Simulation summary

[HISS] beta-Si₃N₄ (No. 176), C_Si–C_Si complex, spin-polarized, total moment 1 μB at charge state -1 and 0 μB at charge state -2, not the lowest-energy structure but a metastable one at charge state -1 (remark: one charge is never the lowest (negative U); from an extrapolated curve; such barriers missed their lab check, and real ones can be far lower): classical capture barrier from the configuration-coordinate curves (hole capture at charge -2) = 0.30 eV
[HISS] bixbyite In₂O₃, Rh_In, In site, CN = 6 (O), d_avg = 2.18 Å, M = 1 μB (q = +1), 0 μB (q = 0) (remark: the host also self-traps holes; such barriers missed their lab check, and real ones can be far lower): classical capture barrier from the configuration-coordinate curves (hole capture at charge 0) = 0.33 eV, Marcus capture barrier (hole capture at charge 0) = 0.26 eV
[DD-r²SCAN] tetragonal rutile SnO₂, Sc_Sn, total magnetic moment 2 μB for q = +1 and 1 μB for q = 0 (remark: from an extrapolated curve; such barriers missed their lab check, and real ones can be far lower): classical capture barrier from the configuration-coordinate curves (electron capture at charge +1) = 0.47 eV, Marcus capture barrier (electron capture at charge +1) = 0.53 eV, classical capture barrier from the configuration-coordinate curves (hole capture at charge 0) = 0.02 eV, Marcus capture barrier (hole capture at charge 0) = 0.02 eV
[HISS] rutile GeO₂ (No. 136), W_Ge, total magnetic moment 0 μB for q = +2 and 1 μB for q = +1 (remark: such barriers missed their lab check, and real ones can be far lower): classical capture barrier from the configuration-coordinate curves (electron capture at charge +2) = 1.17 eV, Marcus capture barrier (electron capture at charge +2) = 1.17 eV, classical capture barrier from the configuration-coordinate curves (hole capture at charge +1) = 0.28 eV, Marcus capture barrier (hole capture at charge +1) = 0.25 eV
[DFT-r2SCAN] 3C-SiC (F-43m), Au on Si's site, net spin 2 μB at charge -1 and 1 μB at charge -2 (remark: the spin is unsure; one charge would lose its carrier to a band; the carrier changes its orbital on the way; such barriers missed their lab check, and real ones can be far lower): classical capture barrier from the configuration-coordinate curves (electron capture at charge -1) = 0.12 eV, Marcus capture barrier (electron capture at charge -1) = 0.12 eV
[HISS] alpha-Al₂O₃, Ag_Al, total magnetic moment 1 μB for q = -1 and 0 μB for q = -2 (remark: such barriers missed their lab check, and real ones can be far lower): classical capture barrier from the configuration-coordinate curves (electron capture at charge -1) = 2.49 eV, Marcus capture barrier (electron capture at charge -1) = 1.97 eV, Marcus capture barrier (hole capture at charge -2) = 1.09 eV
[HISS] beta-Ga₂O₃, Zr_Ga–V_Ga complex, on the 4-fold O-coordinated Ga site (mean Ga–O 1.84 Å) and the 6-fold O-coordinated Ga site (mean Ga–O 2.00 Å), magnetic moment 1 μB in the -1 charge state and 0 μB in the -2 state, metastable configuration for charges -1 and -2 (remark: one charge is never the lowest (negative U); such barriers missed their lab check, and real ones can be far lower): classical capture barrier from the configuration-coordinate curves (electron capture at charge -1) = 0.26 eV, Marcus capture barrier (electron capture at charge -1) = 0.26 eV
[HISS] c-Si, Sn_Si–Cᵢ complex, total magnetic moment 0 μB for q = 0 and 1 μB for q = -1 (remark: such barriers missed their lab check, and real ones can be far lower): classical capture barrier from the configuration-coordinate curves (electron capture at charge 0) = 0.00 eV, Marcus capture barrier (electron capture at charge 0) = 0.00 eV
[DFT-r2SCAN] wurtzite GaN (P63mc), P on N's site next to interstitial H, net spin 1 μB at charge 0 and 0 μB at charge -1, in a metastable form at charge 0 (remark: one charge is never the lowest (negative U); such barriers missed their lab check, and real ones can be far lower): classical capture barrier from the configuration-coordinate curves (electron capture at charge 0) = 0.04 eV, Marcus capture barrier (electron capture at charge 0) = 0.10 eV, classical capture barrier from the configuration-coordinate curves (hole capture at charge -1) = 0.55 eV, Marcus capture barrier (hole capture at charge -1) = 0.16 eV
[HISS] α-quartz SiO₂, V_O–Hᵢ complex, total magnetic moment 0 μB for q = +3 and 1 μB for q = +2 (remark: one charge is never the lowest (negative U); the pair isn't bound at some charges; an unsure charge correction; the carrier changes its orbital on the way; from an extrapolated curve; such barriers missed their lab check, and real ones can be far lower): classical capture barrier from the configuration-coordinate curves (electron capture at charge +3) = 0.56 eV
[DFT-r2SCAN] ordered Hf₀.₅Zr₀.₅O₂ (No. 7), Fe_Hf, total magnetic moment 6 μB for q = 0 and 5 μB for q = -1 (remark: the same atoms are lower as another defect; the spin is unsure; from an extrapolated curve; such barriers missed their lab check, and real ones can be far lower): classical capture barrier from the configuration-coordinate curves (electron capture at charge 0) = 2.25 eV
[DFT-HSE06] rutile TiO2 (P42/mnm), vacancy of Ti, net spin 2 μB at charge 0 and 1 μB at charge -1 (remark: one charge is never the lowest (negative U); one vibration describes it poorly; depends on the cell's size; the host also self-traps holes; from an extrapolated curve; such barriers missed their lab check, and real ones can be far lower): classical capture barrier from the configuration-coordinate curves (hole capture at charge -1) = 0.01 eV, Marcus capture barrier (hole capture at charge -1) = 0.01 eV
[HISS] monoclinic HfO₂, Si_Hf–V_O complex, O site with Hf coordination number 3 and average bond distance 2.08 Å, supercell moment 0 μB for charge -2, 1 μB for charge -3, metastable atomic arrangement for charge -2 (remark: it has rearranged away from the named sites; one charge is never the lowest (negative U); such barriers missed their lab check, and real ones can be far lower): classical capture barrier from the configuration-coordinate curves (electron capture at charge -2) = 0.15 eV
[DFT-r2SCAN] cubic InP (No. 216), Tc_In, total magnetic moment 2 μB for q = +2 and 1 μB for q = +1 (remark: one charge would lose its carrier to a band; from an extrapolated curve; such barriers missed their lab check, and real ones can be far lower): classical capture barrier from the configuration-coordinate curves (electron capture at charge +2) = 2.15 eV
[HISS] monoclinic InGaZnO₄ (No. 10), Li_Zn–Li_Zn complex, ordered-cation model, N↑ − N↓ equivalent to 0 μB at q = 0 and 1 μB at q = -1, q = -1 not in its lowest-energy configuration but a metastable one (remark: one vibration describes it poorly; from an extrapolated curve; such barriers missed their lab check, and real ones can be far lower): classical capture barrier from the configuration-coordinate curves (electron capture at charge 0) = 0.59 eV, Marcus capture barrier (electron capture at charge 0) = 0.12 eV, Marcus capture barrier (hole capture at charge -1) = 0.46 eV
[DD-r²SCAN] ZrSiO4 (I41/amd), N on O's site, net spin 1 μB at charge +4 and 2 μB at charge +3 (remark: it has rearranged away from the named sites; the same atoms are lower as another defect; one charge is never the lowest (negative U); one vibration describes it poorly; from an extrapolated curve; such barriers missed their lab check, and real ones can be far lower): classical capture barrier from the configuration-coordinate curves (hole capture at charge +3) = 0.46 eV
[HISS] ZB GaAs, O_As–Hᵢ complex, total magnetic moment 0 μB for q = +2 and 1 μB for q = +1 (remark: one charge is never the lowest (negative U); one vibration describes it poorly; such barriers missed their lab check, and real ones can be far lower): classical capture barrier from the configuration-coordinate curves (hole capture at charge +1) = 0.02 eV, Marcus capture barrier (hole capture at charge +1) = 0.01 eV
[DFT-r2SCAN] wurtzite AlN (P63mc), Li on Al's site, net spin 1 μB at charge -1 and 0 μB at charge -2 (remark: such barriers missed their lab check, and real ones can be far lower): classical capture barrier from the configuration-coordinate curves (electron capture at charge -1) = 2.23 eV, Marcus capture barrier (hole capture at charge -2) = 0.21 eV
[DD-r²SCAN] monoclinic ZrO₂, C_O, O site, CN = 4 (Zr), d_avg = 2.21 Å, M = 1 μB (q = -1), 0 μB (q = -2) (remark: one charge is never the lowest (negative U); the host also self-traps holes; from an extrapolated curve; such barriers missed their lab check, and real ones can be far lower): classical capture barrier from the configuration-coordinate curves (hole capture at charge -2) = 1.61 eV